Q: What does transition-state theory on r2SCAN+rVV10 give for tris(cyclopentadienyl)lanthanum adsorbed on a full inhibitor layer of butanethiol (bound by BuSH → C4H9S* + ½ H2; 6.1 per nm²), less one molecule per cell, on bare W(110) (1.48 nm² cell) (remark: not checked against measurements; the reference layer relaxed to a lower form; with estimated vibrations)?
A: The k_B T² d ln k_des/dT for molecular desorption at 250 °C is 0.68 eV, the log10(A_des / s⁻¹) for molecular desorption at 250 °C is 17.6, the log10 of the rate constant for non-dissociative desorption in s⁻¹ at 150 °C is 9.4, the log10 of the rate constant for non-dissociative desorption in s⁻¹ at 250 °C is 11.0 and the log10 of the rate constant for non-dissociative desorption in s⁻¹ at 350 °C is 12.0.

Q: What does r2SCAN+rVV10 give for the reaction O-[C3H9Si]* + SiH2I2 → O-SiH2I* + [C3H9Si]I at a full inhibitor layer of (dimethylamino)trimethylsilane (bound by SiMe3(NMe2) + H* → SiC3H9* + C2H7N; 2.8 per nm²), less one molecule per cell, on a-SiO2 with an OH site density of 4.1 sites/nm² (1.45 nm² cell) (remark: one patch of a glass that a learned potential made; the slab has a lower form)?
A: The Bader charge on the reacting O atom in the transition state is -1.67 e and the Bader charge on the reacting I atom in the transition state is -0.50 e.

Task: estimate the r2SCAN+rVV10 result for the reaction AlH3(NMe3) → AlH3* + NMe3* (AlH3(NMe3) = trihydrido(trimethylamine)aluminium) at a full inhibitor layer of aniline (bound by aniline → C6H6N* + ½ H2; 4.5 per nm²) on bare (100) face of TiN (1.78 nm² cell) (remark: not checked against measurements; other bonds change too; the inhibitors move aside, over an unknown barrier).
Answer: energy of the adsorbed products relative to the separated reactants 0.48 eV

Task: estimate the transition-state theory on optB88-vdW//r2SCAN+rVV10 result for the reaction Hf(NMe2)4 → C8H23HfN4* + H* (by C-H scission; Hf(NMe2)4 = tetrakis(dimethylamido)hafnium) at a full inhibitor layer of aniline (bound by aniline → C6H6N* + ½ H2; 3.3 per nm²) on clean Ru(10-10) surface (0.92 nm² cell, gas at 10 Pa) (remark: not checked against measurements; an unconfirmed saddle; assumes that the H is carried off; crowded by its periodic images; its electronic state is in doubt; r2SCAN+rVV10's magnetism here may be an artefact; the inhibitors move aside, over an unknown barrier; with estimated vibrations).
Answer: log10(net TOF / s⁻¹) at 150 °C, without competing reactions -14.7, log10(net TOF / s⁻¹) at 250 °C, without competing reactions -13.2 and log10(net TOF / s⁻¹) at 350 °C, without competing reactions -12.2

Task: estimate the rev-vdW-DF2//r2SCAN+rVV10 result for the reaction Hf(NMe2)4 → HfC8H24N4(H)* (in which the surface's O-H bond parts, with what it took from the surface in brackets; Hf(NMe2)4 = tetrakis(dimethylamido)hafnium) at a full inhibitor layer of 1-hexyne (bound by BuCCH + OH* → C6H9* + H2O; 5.0 per nm²), less one molecule per cell, on a-HfO2 with an OH site density of 6.7 sites/nm² (1.19 nm² cell) (remark: not checked against measurements; one patch of a glass that a learned potential made).
Answer: energy of the adsorbed products relative to the separated reactants -0.58 eV